NaHf₂Ta₄Bi₂ in Pmmm, orthorhombic
functional: r2SCAN
mass per unit volume: 11.78 g/cc
energy relative to competing phases: 184 meV/atom
cohesive energy (E_coh): 5.57 eV atom⁻¹
DOS at EF: 0.85 per eV per atom